{"formula": "MnFe₂Ni₃", "sg": "P4/mmm, No. 123", "xc": "PBEsol+SOC", "near-Fermi-level density of states (DOS, window half-width ≈ 0.2 eV) [states/eV per atom]": 1.009, "maximum local spin moment [μB]": 3.336, "maximum absolute local orbital moment [μB]": 0.053}
{"formula": "Mg₄ZnO₅", "sg": "I4/mmm, No. 139", "case": "+2.4% biaxial strain parallel to (001)", "xc": "PET-OMat-S+D3(BJ) (machine-learned potential)", "average volume per atom [Å3/atom]": 10}